compound & space group & observed & method & remark & result \\
\hline
Hf$_2$V$_6$O$_{19}$ & No. 87 & - & HSE & - & theoretical least direct gap 2.99 eV; density 3.37 g/cm³; energy above competing phases 69 meV/atom \\
TlTaO$_4$ & No. 13 & - & HSE & - & theoretical least direct gap 3.89 eV \\
V$_2$MoO$_8$ & No. 8 & - & HSE & - & theoretical least direct gap 2.72 eV \\
Ca$_2$PaN$_3$ & No. 15 & - & HSE & - & theoretical least direct gap 3.02 eV; theoretical band gap with spin-orbit coupling 2.66 eV \\
NbMoO4 & P21 & - & HSE & - & theoretical least direct gap 1.30 eV \\
Sr$_2$AlO$_3$I & No. 129 & - & HSE & - & theoretical least direct gap 4.03 eV \\
TeO$_2$F$_2$ & No. 14 & - & r²SCAN+D4 & - & theoretical least direct gap 2.97 eV \\
Mg$_2$Ga$_4$O$_2$S$_5$Cl$_2$ & No. 156 & - & HSE & - & theoretical least direct gap 2.45 eV \\
Cs$_{11}$La$_{13}$N$_2$Se$_6$S$_{17}$ & No. 6 & - & HSE & - & theoretical least direct gap 2.10 eV \\
Ba$_5$Ru$_2$O$_9$I$_2$ & No. 166 & - & HSE & - & theoretical least direct gap 2.25 eV \\
PtSO$_4$ & No. 15 & - & HSE & - & theoretical least direct gap 3.66 eV \\
LaSmO3 & P-3m1 & - & r²SCANh & 4f levels left out & theoretical least direct gap 5.19 eV \\
Cs$_2$Cd$_2$O$_3$ & No. 14 & - & HSE & - & theoretical least direct gap 2.12 eV \\
RbNaGe$_2$O$_5$ & No. 4 & - & HSE & - & theoretical least direct gap 4.92 eV; theoretical band gap with spin-orbit coupling 4.92 eV; density 3.68 g/cm³; energy above competing phases 11 meV/atom \\
NaMgMoO$_4$(OH) & No. 62 & - & HSE & - & theoretical least direct gap 5.54 eV; theoretical band gap with spin-orbit coupling 5.48 eV; density 3.34 g/cm³; energy above competing phases 1 meV/atom \\
spinel FeSc$_2$S$_4$ & - & - & HSE & - & theoretical least direct gap 2.20 eV \\
TlW$_2$O$_6$F & No. 5 & - & HSE & - & theoretical least direct gap 4.06 eV \\
TlGd4Al3Ta2O16 & Cc & - & HSE & - & theoretical least direct gap 4.37 eV \\
CuAlTe2 & Pna21 & CuAlTe2 (I-42d): band gap = 2.06 eV (approximate) & HSE & - & theoretical least direct gap 2.28 eV \\
LiAsTeO6 & P42nm & - & r²SCAN+rVV10 & - & theoretical least direct gap 1.57 eV \\
Li3(CO3)(OH) & P21/c & - & HSE06+D3 & - & theoretical least direct gap 7.38 eV; density 2.08 g/cm³; energy above competing phases 19 meV/atom \\
Mg$_2$SnSiP$_4$ & No. 82 & - & HSE & - & theoretical least direct gap 2.32 eV \\
Bi2Zr5O13 & P21/c & - & HSE & - & theoretical least direct gap 3.64 eV \\
Li2GeSe3 & Cmc21 & - & HSE & - & theoretical least direct gap 2.87 eV; theoretical band gap with spin-orbit coupling 2.49 eV \\
PbCeSi2O8 & I-4m2 & - & HSE & - & theoretical least direct gap 2.23 eV \\
Li$_7$AlNb$_2$O$_{10}$ & No. 2 & - & HSE & - & theoretical least direct gap 5.43 eV; theoretical band gap with spin-orbit coupling 5.37 eV \\
MgFe$_2$O$_4$ & No. 91 & - & HSE & - & theoretical least direct gap 3.56 eV \\
Al$_4$Sb$_2$Te$_3$ & No. 44 & - & HSE & - & theoretical least direct gap 1.62 eV; theoretical band gap with spin-orbit coupling 1.50 eV \\
Li$_{17}$Al$_{17}$As$_4$Se$_8$S$_{20}$ & No. 111 & - & HSE & - & theoretical least direct gap 3.56 eV; theoretical band gap with spin-orbit coupling 3.51 eV \\
Sr$_5$O$_2$(AsO$_3$)(AsO$_4$) & No. 4 & - & HSE & - & theoretical least direct gap 4.91 eV; density 4.41 g/cm³ \\
CdRh$_2$S$_4$ & No. 227 & - & HSE & - & theoretical least direct gap 2.13 eV; theoretical band gap with spin-orbit coupling 1.96 eV \\
CuPdO$_3$ & No. 65 & - & r²SCANh & - & theoretical least direct gap 1.17 eV; density 6.93 g/cm³; energy above competing phases 41 meV/atom \\